Calculated properties

## ScInN2 (P3m1), 4 + 4 superlattice
PBEsol results
formation energy: -0.91 eV/atom

## WMoSe2Te2 (P3m1)
LDA results
electron band mass: 0.50 m0

## C, 2D sheet, bilayer, 0° twist, C atop C
rev-vdW-DF2 results
computed band-gap energy: 0.00 eV

## CdZn3SeSTe2 (P3m1), superlattice with 1/1 periodicity
LDA results
B0: 58 GPa

## MoSeTe, 2D sheet, bilayer, 180° twist, Te on top of Mo
r2SCAN results
remark: doubtful
E_vac − E_CBM: 5.00 eV

## Ti2AlBi (Pmma)
PBE results
electronic density of states near the Fermi level (within about 0.4 eV): 0.881 states/eV per atom

## In2PAs (P-4m2)
HSEsol results
computed band-gap energy: 0.75 eV

## ordered In0.5Ga0.5S, 2D sheet
LDA results
remark: doubtful
E_vac − E_CBM: 4.66 eV

## Ta2WCo (Fm-3m)
PBE results
electronic density of states near the Fermi level (within about 0.4 eV): 0.677 states/eV per atom
spin polarization ratio near the Fermi energy: 24.51 %
highest spin moment of any atom: 1.055 μ_B

## YbTlSSe (R3m)
MACE-MPA-0 (machine-learned potential) results
remark: doubtful: it relaxed to a cell whose proportions differ from the given one's by over 8%
formation energy: -1.09 eV/atom

## NiRuGeSi (P1), 2 + 2 superlattice
PBE results
formation energy: -0.41 eV/atom

## ordered Si0.5Ge0.5 (Pmma), superlattice with 4/4 periodicity
SevenNet-0 (machine-learned potential) results
volume per atom: 21.9 A^3/atom

## In2AlGaO6 (P-6m2), superlattice with 1/1 periodicity
SevenNet-l3i5+D3(BJ) (machine-learned potential) results
formation energy: -2.07 eV/atom

## YNbO4 (P2/c)
WC results
remark: doubtful: it includes the strain energy of another functional's geometry
formation energy: -3.29 eV/atom

## Cr3Si-type Nb3Sb
PBEsol results
electronic density of states near the Fermi level (within about 0.4 eV): 0.611 states/eV per atom

## ZrSSe, 2D sheet
HSE06 results
computed band-gap energy: 1.32 eV